{"compound": "isolated slab with 6 metal-atom layers built from bulk ferroelectric Pca21 HfO2 in the (010) orientation", "system": "P ∥ c, 1 HCl(ads) per face, 26 Å² cell", "method": "one-shot HSE06 on r²SCAN+rVV10 orbitals and geometries", "remark": "not checked against measurements; sensitive to the arrangement of H; the k-mesh can miss a band edge", "bulk-referenced electron affinity (average of the two surfaces) [eV]": 3.01}
{"compound": "T-phase (P42/nmc) ZrO2 (100) film with 8 layers of metal ions and vacuum on both sides", "system": "planes indexed using lattice constants 3.6, 3.6, 5.2 Å, after adsorption of 1 HCl on each face of the 37 Å² cell", "method": "one-shot HSE06 on r²SCAN+rVV10 orbitals and geometries", "remark": "not checked against measurements; sensitive to the arrangement of H; the k-mesh can miss a band edge", "bulk-referenced electron affinity (average of the two surfaces) [eV]": 3.12}
{"compound": "T-phase (P42/nmc) Hf0.5Zr0.5O2 (001) film with 4 layers of metal ions and vacuum on both sides", "system": "Miller indices referred to a 3.6 × 3.6 × 5.2 Å cell, alternating Hf and Zr planes, 2 H2O adsorbed per 26 Å² cell on each surface", "method": "one-shot HSE06 on r²SCAN+rVV10 orbitals and geometries", "remark": "not checked against measurements; it may have no barrier to the lower form; sensitive to the arrangement of H; only metastable; the k-mesh can miss a band edge", "electron affinity Eea of the termination with the higher vacuum energy, using the bulk conduction band edge [eV]": 0.70, "electron affinity from the bulk CBM at the surface with the lower vacuum level [eV]": 0.13}